When orthorhombic Cu2BeO3 (Cmc2_1, #36) is calculated with r2SCAN+U, the density is 5.40 g/cm³ and the energy above competing phases is 174 meV/atom.
When pyrite-type SiN2 is calculated with r2SCAN+rVV10, the formation energy is -0.72 eV per atom.